Computed values

formula	symmetry	functional	heat of formation [eV per atom]	experiment
orthorhombic TaPt$_2$Cu	Pmmn, #59	r2SCAN	-0.64	-
Ag2MgSiS4	Pc	HSE06	-0.78	-
rhombohedral FePt$_7$N$_{16}$	R$\bar{3}$, #148	r2SCAN	0.35	-
tetragonal AgIn$_2$AsTe$_2$	I$\bar{4}$m2, #119	HSE06	-0.38	-
tetragonal ScHf$_4$NbSi$_4$	P4/m, #83	r2SCAN	-0.82	-
AlB2	P6/mmm	r2SCAN	-0.04	formation enthalpy = -16 kcal/mol (298 K)
tetragonal SrNiGe$_3$	I4mm, #107	r2SCAN	-0.46	-
orthorhombic HfMoAl	Amm2, #38	r2SCAN	-0.36	-
rhombohedral NaPO$_2$NH	R$\bar{3}$, #148	r2SCAN	-1.64	-
tetragonal Gd$_4$SiS$_3$	I4/mmm, #139	r2SCAN	-1.96	-
SrZnSnSe4	Ama2	r2SCAN	-1.10	-
NaScGe2O6	C2/c, monoclinic	r2SCAN	-2.42	-